In3GaAl2N6 [P3m1]; GGA-PBEsol; calculated band gap: 0.35 eV
YPdInO4 [I4mm]; GGA-PBE (remark: doubtful: the gap is so narrow that the bands may be crossed or inverted); calculated band gap: 0.09 eV
CsBa2PI2 [P-6m2], +1.12% [0001]/[11-20] shear strain; PBE+D3; calculated band gap: 1.14 eV
carbon [R-3m], (0001) in-plane biaxial strain of +1%; HSE; calculated band gap: 0.00 eV; vs expt.: unstrained C (diamond): band gap 5.47 eV (near room temperature)
Nb5N6 [P63/mcm]; LAK; calculated band gap: 0.00 eV
In3Se2S, nanosheet; HSE06@PBE; calculated band gap: 2.30 eV
LiCuBr2, nanosheet, uniaxial strain ε_yy = -0.5%, y in-plane and ⊥ shortest lattice vector; LDA; calculated band gap: 2.48 eV
Ba2HfTiO6 [P4/mmm]; PBE0 (remark: doubtful: the cells may differ in a second way, such as a distortion that only some of them made, so their differences needn't come from the stated change); calculated band gap: 4.58 eV; vs expt.: BaHf0.5Ti0.5O3 (alloy, amorphous): optical gap 4.6 eV (film, direct allowed transition fit, spectroscopic ellipsometry)
silver sulfide iodide [Pm-3m]; GW (G0W0@LDA); calculated band gap: 1.25 eV; vs expt.: optical gap 1.11 eV (β, 298 K, annealed, photoacoustic spectroscopy)
BaK2S2 [P-3m1]; GGA-PBEsol; calculated band gap: 2.68 eV
ScGaN2 [C2]; GGA-PBE; calculated band gap: 1.51 eV
YScGaN3 [P3m1], (0001) in-plane biaxial strain of -0.75%; GGA-PBE; calculated band gap: 0.83 eV